Simulation summary

extra F atom at an interstitial site in a stack of amorphous HfO2 between TiN(001) electrodes, 9.1 Å from the outermost electrode plane at interface 2, in a-HfO2, 8.6×10¹³ cm⁻² by LAK (remark: one site in one model; the defect moves or rebonds away from this site; includes a wider rearrangement of the stack; only one void was searched; not checked against measurements) -> formation energy at the electrode's Fermi level (against F2 molecules) -4.65 eV
carbon on oxygen's site in a stack of monoclinic HfO2(001) sandwiched between Ti3AlC(001) electrodes, in monoclinic HfO2, 9.2 Å from the outermost electrode layer at interface 1, site with 3 Hf nearest neighbours, areal density 7.5×10¹³ cm⁻² by LAK (remark: one site in one model; includes a wider rearrangement of the stack; a lone defect's would differ; far spins add noise; not checked against measurements) -> formation energy at the electrode's Fermi level (against graphite and O2 molecules) 6.48 eV
Cl on O's site in a stack of amorphous ZrO2 between TiN(001) electrodes with 5.2 more O per nm², 2.1 Å from the electrode's outer plane at interface 1, at a site bonded to 1 Ti + 2 Zr, 8.6×10¹³ per cm² by r2SCAN (remark: one site in one model; includes a wider rearrangement of the stack; not checked against measurements) -> formation energy at the electrode's Fermi level (against Cl2 molecules and O2 molecules) 3.15 eV
O vacancy in an m-HfO2(010) stack contacted on both sides by Mo(110) electrodes, in monoclinic HfO2, 4.1 Å from the outermost electrode layer at interface 2, site with 4 Hf nearest neighbours, areal density 9.4×10¹³ cm⁻² by r2SCAN (remark: one site in one model; only metastable here; not checked against measurements) -> formation energy at the electrode's Fermi level (against O2 molecules) 6.48 eV, scavenging energy to move this site's O into the electrode (negative if favourable) (between the electrode's inner atoms) 5.70 eV, energy to move this site's O to the nearer interface (negative if favourable) 1.55 eV